Task: estimate the r2SCAN+rVV10 result for inverse perovskite Sr3GeO (space group Pnma, orthorhombic).
Answer: phononic thermal conductivity κph parallel to the crystallographic a axis at room temperature from the BTE at the r2SCAN level 1.96 W/mK, b-axis lattice thermal conductivity at room temperature from the Boltzmann transport equation with r2SCAN 1.95 W/mK, r2SCAN BTE lattice thermal conductivity along c at room temperature 2.08 W/mK, thermal-conductivity-weighted median phonon mean free path at room temperature from r2SCAN BTE calculations 6.6 nm, direction-averaged phonon thermal conductivity of the isotopically pure crystal at room temperature from the Boltzmann transport equation with r2SCAN 2.01 W/mK and four-phonon contribution to the total scattering rate of heat-carrying phonons at room temperature (BTE, r2SCAN) 13.4 %

Task: estimate the r2SCAN+rVV10 result for NaAgIn2Se4 (space group P2/m, monoclinic).
Answer: phononic thermal conductivity κph parallel to the crystallographic a axis at room temperature from the BTE at the r2SCAN level 0.85 W/mK, b-axis lattice thermal conductivity at room temperature from the Boltzmann transport equation with r2SCAN 1.09 W/mK, r2SCAN BTE lattice thermal conductivity along c at room temperature 0.74 W/mK, thermal-conductivity-weighted median phonon mean free path at room temperature from r2SCAN BTE calculations 1.3 nm, direction-averaged phonon thermal conductivity of the isotopically pure crystal at room temperature from the Boltzmann transport equation with r2SCAN 0.88 W/mK and four-phonon contribution to the total scattering rate of heat-carrying phonons at room temperature (BTE, r2SCAN) 22.8 %